First-principles data

Task: estimate the PET-OMat-S (machine-learned potential) result for calcite-type manganese(II) carbonate (uniaxial [11-20] strain of -1%).
Answer: strain-induced change in total energy 0.544 meV/atom and σ_uniaxial (tensile > 0) -1.575 GPa

Q: What does DFT-PBEsol give for wurtzite ZnS (P63mc) (-0.5% uniaxial strain along [0001])?
A: The strain-induced change in total energy is 0.296 meV/atom and the σ_uniaxial (tensile > 0) is -0.650 GPa.

Task: estimate the MACE-MPA-0 (machine-learned potential) result for Ti7Cu3Al4 (P4mm) (-3% biaxial strain in the (001) plane, other dimensions held).
Answer: strain-induced change in total energy 24.13 meV/atom and avg. in-plane stress (+ = tension) -8.940 GPa

Q: What does SevenNet-l3i5+D3(BJ) (machine-learned potential) give for CsSrCl3 (Cmcm) (+0.75% biaxial strain in the (100) plane)?
A: The strain-induced change in total energy is 0.510 meV/atom and the avg. in-plane stress (+ = tension) is 0.314 GPa.